Simulation summary

Within r2SCAN on r2SCAN+rVV10 geometries, intact adsorbed CF2 on hydroxylated (-111) surface of monoclinic HfO2 with 2.3 terminal and 2.3 bridging OH groups per nm² (adsorption density 0.76 nm⁻²) (remark: at best metastable, as a reacted form is lower; a bond of the surface opens) is found to have a vacuum level with the adsorbate relative to that of the adsorbate-free surface of 0.36 eV.